First-principles data

WC run on CaGe2O5 (Pbam) (remark: doubtful: it includes the strain energy of another functional's geometry) finished: enthalpy of formation = -2.16 eV per atom
DFT-r2SCAN run on As1 Bi1 F2 Sr2 Zn2 (Imma, no. 74) finished: enthalpy of formation = -1.97 eV per atom
MS-B86bl run on VS (Pnma) (remark: doubtful: it includes the strain energy of another functional's geometry) finished: enthalpy of formation = -0.83 eV per atom; vs observed: VS (phase not stated): formation enthalpy -188 kJ/mol (298 K)
MACE-MPA-0 (machine-learned potential) run on Ga1 Ni1 Zn1 (P4_2/mmc, no. 131) finished: enthalpy of formation = -0.28 eV per atom
DFT-HSE06 run on In3Al2BAs6 (Cm) finished: enthalpy of formation = -0.26 eV per atom
GAM run on Te4 Ti2 Zr1 (C2/m, no. 12) (remark: doubtful: it includes the strain energy of another functional's geometry) finished: enthalpy of formation = -0.26 eV per atom
BEEF-vdW run on Al1 B1 Ga1 Sb3 (Cm, no. 8) (remark: doubtful: it includes the strain energy of another functional's geometry) finished: enthalpy of formation = 0.15 eV per atom
r2SCAN+SOC run on Al3 Pd2 Pt1 Zr3 (P-62m, no. 189) finished: enthalpy of formation = -0.91 eV per atom